Simulation summary

r2SCAN+U gives the silicon interstitial in barium lanthanum iron oxide Ba6La2Fe4O15 [#9] (remark: with one Fe atom pushed out of its site) a ΔV_rel(Si_i) of 25.5 Å³.
r²SCAN gives the silicon interstitial in barium gallium oxide Ba5Ga6O14 [#36] a ΔV_rel(Si_i) of 34.5 Å³ and a net cell magnetic moment change ΔM for one added Si atom of 0.00 μB.
r²SCAN gives interstitial Si in scheelite-type YVO4 [I41/a] a ΔV_rel(Si_i) of 8.7 Å³ and a net cell magnetic moment change ΔM for one added Si atom of 2 μB.
r²SCAN gives the silicon interstitial in FeNi7 intermetallic [#225] a ΔV_rel(Si_i) of 19.1 Å³ and a net cell magnetic moment change ΔM for one added Si atom of -1.88 μB.